With r²SCAN on HSE06 geometries, we obtain for P on Si's site next to interstitial N in 4H-SiC [P63mc] (4H polytype, charge +1, spin 1/2, on the quasi-cubic site of Si, about C1 symmetry, nucleus: C with 4 Si at 1.86 to 1.88 Å, 2.83 Å from the atom with the most spin, mean of 2 alike) (remark: in a test radical the isotropic part was over 25% off the all-electron value) a ¹³C isotropic hyperfine parameter a_iso of 14.4 MHz and a ¹³C anisotropic hyperfine parameter b (A∥ = a + 2b) of 2.66 MHz.

Calculations on cyclo[CH2CH2CH2CH2CH2CH]* → cyclo[CH2CH2CH2CH2CHCH]* + H* on Ru(0001) with harmonic transition-state theory on r²SCAN+rVV10//rev-vdW-DF2 (remark: the same calculation in rev-vdW-DF2 missed its lab check on barriers) yield a log10 of the rate constant of the forward reaction in s⁻¹ at 200 °C of 11.1, a log10 of the rate constant of the forward reaction in s⁻¹ at 300 °C of 11.5, a log10 of the rate constant of the forward reaction in s⁻¹ at 400 °C of 11.7 and a log10 of the site-normalized backward rate constant in s⁻¹ at unit coverages, 300 °C of 5.5.

With r²SCAN with half a core hole, we obtain for an O atom (neighbours Ga at 1.89 Å (which has 4 O), In at 2.22 Å (5 O), In at 2.23 Å (5 O), In at 2.44 Å (6 O); 1.75 Å from the defect) at an O vacancy (charge +2; the missing O was bonded to 2 In and 1 Ga; nearest metals Ga at 2.0 Å, In at 2.0 Å, In at 2.9 Å, In at 3.4 Å and Ga at 3.5 Å) in In-Ga-Zn oxide (amorphous, 1:2:1 metal atomic ratio) (remark: such values missed their lab check; a learned potential made the glass; includes a lasting rearrangement of the glass) a ΔE_onset (O K-edge XAS, relative to the same atom without the defect) of -0.01 eV and an O K-edge XANES centroid shift (same atom, with defect minus without) of -0.23 eV.

With transition-state theory on optB88-vdW//r²SCAN+rVV10, we obtain for the reaction MoOCl4 → MoOCl3* + Cl* at a full inhibitor layer of acetic acid (bound by AcOH → C2H3O2* + ½ H2; 7.4 per nm²) on bare W(110) surface (1.48 nm² periodic slab, gas held at 10 Pa) (remark: not checked against measurements; each molecule is taken to wait as the bound ion; from a constrained structure, not a true saddle; the adsorbed precursor is ionized, so this holds only at about one per cell; the inhibitors move aside, over an unknown barrier; the product can fall back, so it assumes a further step that takes 1 s; the top may be a constrained point on the way into the layer; with estimated vibrations) a log10(r_net / s⁻¹) per site at 250 °C, competing reactions neglected of -14.7, a log10(r_net / s⁻¹) per site at 400 °C, competing reactions neglected of -10.0 and a log10(r_net / s⁻¹) per site at 550 °C, competing reactions neglected of -9.1.